Simulation summary

formula  case  method  remark  result
neutral Ne atom interacting with a neutral Ge atom in vacuum  lowest electronic state found, relative to the separate atoms  scalar-relativistic MP2  not checked against measurements; less sure, as one determinant describes the pair poorly  pair potential V(r) at r = 0.7 Å 229.9 eV
neutral Cu atom interacting with a neutral Pt atom in vacuum  lowest electronic state found, relative to the separate atoms  scalar-relativistic PBE0  not checked against measurements  pair potential V(r) at r = 0.8 Å 445.6 eV; pair potential V(r) at r = 0.9 Å 266.1 eV
isolated Sr⁰–Sr⁰ atom pair  lowest electronic state found, relative to the separate atoms  scalar-relativistic r2SCAN  not checked against measurements  pair potential V(r) at r = 3.5 Å 0.293 eV; pair potential V(r) at r = 3.75 Å 0.096 eV; pair potential V(r) at r = 4 Å -0.090 eV
neutral Ge atom interacting with a neutral Ag atom in vacuum  lowest electronic state found, relative to the separate atoms  scalar-relativistic ωB97M-V  not checked against measurements  pair potential V(r) at r = 2.2 Å -1.320 eV